Simulation summary

α-cristobalite SiO₂(101) surface with 4.9 single silanol groups per nm², S atom (in Cl2HHfS; bonded to H and Hf; accepting an H bond from O) of the adsorbed product of the step O-HfCl3* + H2S → O-HfCl2(SH)* + HCl (earlier: HfCl4 binds at O-H and loses Cl as HCl), coverage 0.61 per nm² by r2SCAN ΔSCF on r2SCAN+rVV10 geometries (remark: not checked against measurements; the product may have lower forms) => S 2p3/2 BE shift from S with 2 bonded H neighbors in H₂S vapor -2.23 eV, S 2p3/2 binding-energy shift excluding final-state relaxation, relative to S coordinated to 2 H in gaseous H₂S -0.35 eV, final-state effect on the S 2p3/2 core-electron binding energy shift from S bonded to 2 H in gaseous H₂S -1.88 eV
amorphous form of InGaZnO₄, O atom (bonded to 1 Ga and 3 Zn; 3.45 Å from the defect) at interstitial H (charge +1; as a hydroxyl; nearest metals Ga at 2.5 Å, Zn at 2.5 Å, Zn at 2.5 Å, Zn at 2.6 Å and Ga at 3.0 Å) by LAK on r2SCAN geometries (remark: such values missed their lab check; a learned potential made the glass) => ¹⁷O quadrupolar coupling constant C_Q -2.49 MHz
gas-phase abstraction Ru(dmbd)(CO)3 + OH → Ru(CH3C(CH2)C(CH2)CH2)(CO)3 + H2O, dmbd: 2,3-dimethylbutadiene by PBE0-D3(BJ)//ωB97X-D3(BJ) (remark: the same calculation in ωB97M-V missed its lab check on transition metals' reaction enthalpies) => molar reaction enthalpy ΔrH at T = 298 K -102.4 kJ mol⁻¹
Li₂PtGa [F-43m, cubic], r2SCAN structure by HSE06 + Boltzmann transport with a constant mean free path (remark: the same calculation in r2SCAN missed its lab check; the mean Hall coefficient's sign depends on the scattering that is assumed) => low-field ordinary Hall constant at 295 K (positive if hole-like) -0.207 ×10⁻¹⁰ m³/C
unimolecular gas-phase decomposition of TeH(SH) to TeH + SH by PBE0-D3(BJ)//ωB97X-D3(BJ) (remark: not checked against measurements) => BDE(0 K) 2.17 eV
gas-phase dissociative ionization e⁻ + V(NEtMe)4 → V(NEtMe)3⁺ (rearranged) + NEtMe + 2 e⁻ by B2GP-PLYP-D3(BJ)//ωB97X-D3(BJ) (remark: not checked against measurements; spin-contaminated) => reaction threshold energy from thermochemistry at 0 K 8.63 eV
HF attack on a Si(OH)₃-OSiH₃ cluster representing SiO₂ with Si–O bond rupture in aqueous medium, 1 further explicit water, etchant at 1 mol/L, associative path by B3LYP-D4/C-PCM (remark: this method missed its lab check) => rise in G at 25 °C evaluated between the same two points as the ωB97M-V barrier 84.9 kJ mol⁻¹
the reaction cyclo[CH(SiH3)CHCHCHCH]* → cyclo[CH(SiH2)CHCHCHCH]* + H* on Si-terminated MnP-type RhSi(011) (axes b < a < c) by RPBE//rev-vdW-DF2 (remark: not checked against measurements; a pose with a barely broken bond is lower) => ΔE_rxn (species adsorbed separately) -1.10 eV
bare rutile TiO2(110), ordered monolayer of the thiol C18H38S (R-SH → RS* + H*, R = octadecyl, H* on a surface anion), 3.49 molecules per nm², 2 per cell by r2SCAN+rVV10 on rev-vdW-DF2 geometries (remark: not checked against measurements; sensitive to the slab's thickness; protons moved, so the layer isn't quite the equation's product) => grafting energy per molecule from the vapour onto the ungrafted surface (favourable when negative) -2.49 eV
indium antimonide, Clᵢ center, with the pure elements as reservoirs by rev-vdW-DF2 with HSE06 band edges (remark: an unsure finite-size correction; a lower state may be missing; not checked against measurements) => formation energy ΔEf with the Fermi level at the center of the bandgap -0.22 eV, favoured charge state with the Fermi energy at the middle of the band gap 1 e
amorphous In-Ga-Zn-O (In:Ga:Zn = 1:1:2), In atom (neighbours O at 2.10, 2.17, 2.21, 2.21, 2.25 and 2.28 Å; nearest metal Zn at 3.01 Å), defect-free, quenched sample 6 by LAK ΔSCF on r2SCAN geometries (remark: not checked against measurements; a learned potential made the glass) => indium 3d core-level binding energy minus its mean value in the film without defects 0.03 eV
(110) surface of GaAs with one OH group bound to each outermost gallium atom and one hydrogen atom to each outermost arsenic atom, Mo atom (in ClMoO2; bonded to 2 O and Cl, and to O of the surface) of the adsorbed product of the step O-H* + MoO2Cl2 → O-MoO2Cl* + HCl, coverage 0.74 per nm² by r2SCAN on r2SCAN+rVV10 geometries (remark: the surface is metastable, as it has a lower form; the product may have lower forms) => initial-state Bader charge of Mo (no core hole) 2.56 e
gaseous Mg(NH2)⁺, singlet, cation of: amidomagnesium by ωB97X-D3(BJ) => vibrational zero-point energy 0.641 eV
hexagonal lanthanum oxide [P-3m1, trigonal], Al_La center, charge -1, spin 1/2, about Cs symmetry, nucleus: La with 7 O at 2.41 to 2.94 Å, with the most spin, mean of 2 alike by DD-PBE0 on HSE06 geometries (remark: the cell is far too small for this state) => spin density integrated over the atom's Voronoi cell 0.113 electrons
interstitial hydrogen in amorphous indium gallium zinc oxide (In:Ga:Zn = 3:2:1), 32 sampled sites that can trap electrons, Fermi level at the conduction band minimum by DFT-HSE06 (remark: a learned potential made the glass) => sites stable in the +1 charge state, as a share of all sites 100 %
free-standing (001) slab of polar orthorhombic (Pca21) HfO₂ with 6 cation layers, polar axis c, at -3% biaxial strain, bare, faces named by its polarization as cut by r2SCAN on r2SCAN+rVV10 geometries (remark: not checked against measurements; the film left that phase as it relaxed, and what it became depends on the search) => (E_slab − N·E_bulk)/(2A), with E_bulk at the same strain as the slab 1.557 J m⁻², relative energy (unstrained monoclinic P21/c bulk taken as zero) 576.2 meV per cation, vacuum level difference between the polar faces (positive minus negative) -0.01 eV